compound	symmetry	method	remark	result
Ba3RhO6	C2/m	PBEsol	not the ground state	electronic density of states near the Fermi level (within about 0.2 eV) 0.349 states/eV per atom; DOS spin polarization near EF 47.59 %; largest local magnetic moment (spin contribution) 1.281 Bohr magnetons
CsK4CuO2S	P4/mmm	MS-B86bl	doubtful	hole effective mass (harmonic mean over directions) 3.969 m_e